rhombohedral Y2ReAl3 intermetallic (R-3m), (10-11) face / r2SCAN+rVV10 / surface energy per unit area 1.70 J/m²
monoclinic Ta2Ni7 intermetallic (C2/m), (13-1) face, nonmagnetic calculation / r2SCAN / E_vac − EF 4.44 eV